Within DFT (PBEsol), cubic PbTiO3 (Pm-3m, #221) (Pmmm initial structure) is found to have an enthalpy of formation of -2.4 eV/atom. Measurements on PbTiO3 (distorted CaTiO3 type, P4mm) find a formation enthalpy of -286.5 kcal/mol (298 K).
Within r2SCAN meta-GGA, GaAlN2 (P3m1, #156) (remark: doubtful: it includes the strain energy of another functional's geometry) is found to have an enthalpy of formation of -1.1 eV/atom.
SnGe6Pb (P3m1) was studied in r²SCAN+rVV10 (remark: doubtful: it includes the strain energy of another functional's geometry), where its enthalpy of formation equals 0.2 eV/atom.
WSiC2 (P3m1, #156) was studied in MACE-MPA-0 (machine-learned potential), where its enthalpy of formation equals 0.1 eV/atom.
AlB5N3As3 (C2, #5) was studied in PBE+D3(BJ), where its enthalpy of formation equals -0.2 eV/atom.
Within DFT (PBEsol), Hf4TaN5 (I4/mmm, #139) (remark: doubtful: it includes the strain energy of another functional's geometry) is found to have an enthalpy of formation of -1.8 eV/atom.
InGaN2 (P3m1) (P3m1 order with 12% unlike pairs) was studied in DFT (PBE) (remark: doubtful: it includes the strain energy of another functional's geometry), where its enthalpy of formation equals -0.1 eV/atom.
Within DFT (PBE), Na3YBr6 (Fm-3m) (remark: doubtful: it includes the strain energy of another functional's geometry) is found to have an enthalpy of formation of -1.7 eV/atom.
W3Pt2Si4 (C2/m) was studied in DFT (PBEsol), where its enthalpy of formation equals -0.1 eV/atom.
Within PW91, TaGe (P63/mmc, #194) (remark: doubtful: it includes the strain energy of another functional's geometry) is found to have an enthalpy of formation of 0.4 eV/atom.
Within DFT (PBEsol), Sr2ScAsO6 (P4/mmm) is found to have an enthalpy of formation of -2.6 eV/atom.
YScLa2O6 (P-3m1, #164) was studied in SevenNet-0 (machine-learned potential), where its enthalpy of formation equals -3.2 eV/atom.